Simulation summary

According to PBEsol, KAlO2 (I-42d) has a total (electronic + ionic) dielectric constant of 8.6. At the MACE-MPA-0 (machine-learned potential) level, HgMoO4 (C2/c) (biaxially strained by +2.4% in the (100) plane, cell otherwise fixed) shows a ΔE vs. the undeformed cell of 5.163 meV atom⁻¹ and an average in-plane stress (tensile positive) of 2.144 GPa. At the SCAN+rVV10 level, HfCuSn (P63mc) ([1-100] axis strained uniaxially by +1%) shows a density of states within about 0.2 eV of the Fermi energy of 0.347 states/eV per atom. At the r2SCAN+rVV10 level, Ge2LaNbO6 (R3) shows a formation energy from the elements of -2.35 eV per atom.